Computed values

Calculations on the reaction SeO<sub>2</sub>Br<sub>2</sub>(g) → SeO<sub>2</sub>Br(g) + Br(g) with CCSD(T)//ωB97X-D3(BJ) (remark: not checked against measurements) yield a dissociation energy at 0 K of 1.48 eV. With CCSD(T)//ωB97X-D3(BJ), we obtain for the gas-phase dissociation Mo(CO)(PF3) → Mo(CO) + PF3 (remark: not checked against measurements; some of this molecule's thresholds have a large triples correction; a ground state's spin is unsure) a dissociation energy at 0 K of 1.60 eV. Calculations on the gas-phase dissociation AlHPh → AlPh + H with r2SCAN-D4//ωB97X-D3(BJ) (remark: not checked against measurements) yield a dissociation energy at 0 K of 2.22 eV. With PBE0-D3(BJ)//ωB97X-D3(BJ), we obtain for the gas-phase dissociation Mo(NtBu)2F2 → Mo(NtBu)2F + F (remark: not checked against measurements) a dissociation energy at 0 K of 5.36 eV. Calculations on the gas-phase dissociation WOS → WS + O with B2GP-PLYP-D3(BJ)//ωB97X-D3(BJ) (remark: not checked against measurements; a ground state's spin is unsure; spin-contaminated) yield a dissociation energy at 0 K of 7.22 eV. With PBE0-D3(BJ)//ωB97X-D3(BJ), we obtain for the gas-phase dissociation SiCl(NMe2) → SiCl + NMe2 (remark: not checked against measurements) a dissociation energy at 0 K of 3.90 eV. With ωB97M-V//ωB97X-D3(BJ), we obtain for the reaction FeI<sub>2</sub>(CO)(g) → FeI(CO)(g) + I(g) (remark: not checked against measurements) a dissociation energy at 0 K of 2.24 eV. Calculations on the gas-phase dissociation GaH(OH2) → Ga(OH2) + H with r2SCAN-D4//ωB97X-D3(BJ) (remark: not checked against measurements) yield a dissociation energy at 0 K of 2.81 eV.